DFT results

Formula, System, Method, Remark, Sublimation entropy at 298 K and 1 bar [J/(mol K)]
solid-phase ZrBr₄, "molecular crystal, space group Pa-3, 8 formula units per primitive cell, hypothetical packing copied from the Ti analogue", rev-vdW-DF2, "this method missed its lab check on differences between like compounds; probably too high, as the crystal has no thermal expansion or disorder; the real compound may be bridged, and far less volatile", 161
solid Ru(C5Me5)2, "molecular crystal, space group Cmce, 2 formula units per primitive cell, hypothetical packing copied from the Fe analogue", rev-vdW-DF2, "this method missed its lab check on differences between like compounds; probably too high, as the crystal has no thermal expansion or disorder", 211
formation of MoCl₅(g) from 1/2 Mo₂Cl₁₀(s), "molecular crystal, SG C2/m, 3 f.u./primitive cell", rev-vdW-DF2, "this method missed its lab check on differences between like compounds; probably too high, as the crystal has no thermal expansion or disorder; the crystal's vibrations may need more k-points; the crystal's electronic state is unsure", 195
solid Hf(C8H13O3)4 (C8H13O3 has SMILES CC([O-])=CC(=O)OC(C)(C)C), "molecular solid, I41/a, 2 f.u. per primitive cell, assumed isostructural with the zirconium analogue", rev-vdW-DF2, "this method missed its lab check on differences between like compounds; probably too high, as the crystal has no thermal expansion or disorder; a very soft mode may overstate the entropy and pressure", 323
solid-phase Re(CO)₅Br, "molecular crystal in the Pnma structure, primitive cell containing 4 formula units", rev-vdW-DF2, "this method missed its lab check on differences between like compounds; probably too high, as the crystal has no thermal expansion or disorder", 206
solid Sn(iPr-amd)2, "molecular solid, SG Pbca, 8 f.u./cell", rev-vdW-DF2, "this method missed its lab check on differences between like compounds; probably too high, as the crystal has no thermal expansion or disorder", 235
solid-phase Sn(NO₃)₄, "molecular crystal, SG P21/c, 4 f.u./primitive cell", rev-vdW-DF2, "this method missed its lab check on differences between like compounds; probably too high, as the crystal has no thermal expansion or disorder", 205
sublimation of crystalline Ta₂Br₁₀ as intact molecules, "molecular crystal, SG C2/m, 3 f.u./primitive cell", rev-vdW-DF2, "this method missed its lab check on differences between like compounds; probably too high, as the crystal has no thermal expansion or disorder", 215
solid C9H27PSi3 (SMILES C[Si](C)(C)P([Si](C)(C)C)[Si](C)(C)C), "molecular crystal, space group P21/c, 4 formula units per primitive cell", rev-vdW-DF2, "this method missed its lab check on differences between like compounds; probably too high, as the crystal has no thermal expansion or disorder", 207
solid Sn(C5H8NS2)(Me)2Cl (C5H8NS2 has SMILES S=C([S-])N1CCCC1), "molecular crystal, SG P-1, 2 f.u./primitive cell", rev-vdW-DF2, "this method missed its lab check on differences between like compounds; probably too high, as the crystal has no thermal expansion or disorder", 235
solid Ga(C4H11N)(Me)Cl2 (C4H11N has SMILES CC(C)(C)N), "molecular crystal, space group P212121, 4 formula units per primitive cell, hypothetical packing copied from the Al analogue", rev-vdW-DF2, "this method missed its lab check on differences between like compounds; probably too high, as the crystal has no thermal expansion or disorder", 216
solid Zn(C14H28N3OS)2 (C14H28N3OS has SMILES CC(C)N(C(=O)N=C([S-])N(C(C)C)C(C)C)C(C)C), "crystalline molecular solid of P21 symmetry, 2 formula units per primitive unit cell", rev-vdW-DF2, "this method missed its lab check on differences between like compounds; probably too high, as the crystal has no thermal expansion or disorder; a very soft mode may overstate the entropy and pressure", 296
solid Ga(dmap)2Cl, "molecular crystal, SG P-1, 2 f.u./primitive cell", rev-vdW-DF2, "this method missed its lab check on differences between like compounds; probably too high, as the crystal has no thermal expansion or disorder", 222
solid Al(hfac)3, "molecular crystal, space group P21/c, 4 formula units per primitive cell, hypothetical packing copied from the Cr analogue", rev-vdW-DF2, "this method missed its lab check on differences between like compounds; probably too high, as the crystal has no thermal expansion or disorder; a very soft mode may overstate the entropy and pressure", 333
sublimation 1/2 Al2(OSiMe3)2Cl4(s) → AlC3Cl2H9OSi(g), "molecular crystal, SG P21/c, 2 f.u./primitive cell", rev-vdW-DF2, "this method missed its lab check on differences between like compounds; probably too high, as the crystal has no thermal expansion or disorder", 236
sublimation 1/3 In3(C2H6Sb)3(Me)6(s) → InC4H12Sb(g) (C2H6Sb has SMILES [CH3][Sb-][CH3]), "molecular crystal, SG P21/c, 4 f.u./primitive cell", rev-vdW-DF2, "this method missed its lab check on differences between like compounds; probably too high, as the crystal has no thermal expansion or disorder; a very soft mode may overstate the entropy and pressure", 234